We ran DFT-r2SCAN on SnGe in C2/m (-2.4% biaxial strain in the (010) plane) and found that its volume is 22.3 Å³/atom.
When Ca1 Y3 Zn8 in R3m is calculated with PET-OMAD-S (machine-learned potential), the volume is 18.4 Å³/atom.